DFT results

crystal  space group  method  permittivity at 633 nm (ε1)  permittivity at 633 nm (ε2)
cubic NiRhB  F4̄3m, no. 216  DFT (r2SCAN)  -11  18
orthorhombic Th₂Co₂Au  Cmmm, no. 65  DFT (r2SCAN)  -2.8  28
Pd3CuZn12  P4/mmm  DFT (r2SCAN)  -12  13
monoclinic Ba₂Ir₂InSn₃  Cm, no. 8  DFT (r2SCAN)  -1.2  13
trigonal WMoTeSe₂S  P3m1, no. 156  r2SCAN+rVV10  20  7.8
tetragonal Nb₂VRu₃  P4/mmm, no. 123  DFT (r2SCAN)  5.9  37
orthorhombic scandium disilicide  Cmcm, no. 63  DFT (r2SCAN)  -0.73  21
Mn6Zn2CN  P4/mmm  DFT (r2SCAN)  7.1  17
tetragonal Mg₃PdAg₂  P4/mmm, no. 123  DFT (r2SCAN)  -12  7.6
TiNb6Rh2  C2/m  DFT (r2SCAN)  -14  32
Ta4Ru5Rh  C2/m  DFT (r2SCAN)  19  31
tetragonal Hf₅Rh₄Pd  P4/mmm, no. 123  DFT (r2SCAN)  -7.8  7.8
CuAu-I-type MnIr  -  DFT (r2SCAN)  16  44
monoclinic La₂Ga₂Ge  C2/m, no. 12  DFT (r2SCAN)  3.4  17
tetragonal Ba₂Ir₂Ga₅  P4/mmm, no. 123  DFT (r2SCAN)  9.5  11
PdCuAl3  P3m1  DFT (r2SCAN)  6.1  18